Compound  System  Method  Remark  Result
am-InGaZnO₄  Ga atom (with a share of the trapped electrons; neighbours O at 1.88, 1.89 and 1.90 Å; nearest metal Ga at 2.60 Å; 1.56 Å from the defect) at an O vacancy (charge 0; the missing O was bonded to 2 Ga and 1 Zn; nearest metals Ga at 1.6 Å, Ga at 1.6 Å, Zn at 2.0 Å, Zn at 3.8 Å and In at 3.8 Å)  r2SCAN ΔSCF  not checked against measurements; a learned potential made the glass  Ga 2p BE shift vs. mean Ga BE of the defect-free film 0.09 eV
am-Ga₂O₃  Ga atom (neighbours O at 1.76, 1.85 and 1.90 Å; H at 1.56 Å; nearest metal Ga at 3.09 Å; 1.56 Å from the defect) at an O vacancy holding one H (charge +1; as H on metal; the missing O was bonded to 4 Ga; nearest metals Ga at 1.8 Å, Ga at 2.1 Å, Ga at 2.2 Å, Ga at 2.3 Å and Ga at 3.4 Å)  LAK ΔSCF on r2SCAN geometries  not checked against measurements; a learned potential made the glass; without the cell's charged background, about 0.2 eV higher per unit of positive charge  Ga 2p BE shift vs. mean Ga BE of the defect-free film -0.03 eV
amorphous In-Ga-Zn-O (In:Ga:Zn = 1:1:4)  nearest metal to an H on metal at interstitial H (charge -1)  HSE06 ΔSCF on r2SCAN geometries  not checked against measurements; a learned potential made the glass; without the cell's charged background, about 0.2 eV higher per unit of positive charge; some sites include a lasting rearrangement of the glass; most sites probably have a lower form  Ga 2p core-level shift (CLS) averaged over 4 Ga sites and referenced to the mean Ga binding energy in the defect-free film -0.14 eV; Ga 2p XPS binding-energy shift from the element's average in the defect-free film (lowest of 4 sites occupied by Ga) -0.43 eV; E_b(Ga 2p, highest of 4 Ga sites) − E_b(Ga 2p, defect-free film mean) 0.35 eV; Zn 2p core-level shift (CLS) averaged over 10 Zn sites and referenced to the mean Zn binding energy in the defect-free film 0.20 eV; Zn 2p XPS binding-energy shift from the element's average in the defect-free film (lowest of 10 sites occupied by Zn) 0.01 eV; E_b(Zn 2p, highest of 10 Zn sites) − E_b(Zn 2p, defect-free film mean) 0.49 eV